Computed values

## Ca₅BiP₂ (I4/mcm, no. 140)
r2SCAN+rVV10 results
electron mass (in the ab plane): 0.42 m_e
electron mass (along c): 0.99 m_e